LAK run on Cr8NbTa3 [P-4m2, tetragonal] (remark: doubtful: it includes the strain energy of another functional's geometry) finished: formation energy per atom = 0.30 eV/atom
vdW-DF2 run on Nb4Ru5Zn [P4/mmm] (remark: doubtful: it includes the strain energy of another functional's geometry) finished: formation energy per atom = -0.20 eV/atom